Q: What does DFT-LDA give for C3Cl3N3 (space group C2/c)?
A: The average electron effective mass is 2.20 mₑ.

Task: estimate the r2SCAN meta-GGA result for Pb4SnS4Te (space group I4mm).
Answer: average electron effective mass 0.22 mₑ

Task: estimate the r2SCAN meta-GGA result for a 2D sheet of Hg6TeS3Se2 (+1.6% in-plane biaxial strain).
Answer: average electron effective mass 0.24 mₑ

Task: estimate the DFT (PBEsol) result for BaCaAl2O5 (space group Cm).
Answer: average electron effective mass 0.45 mₑ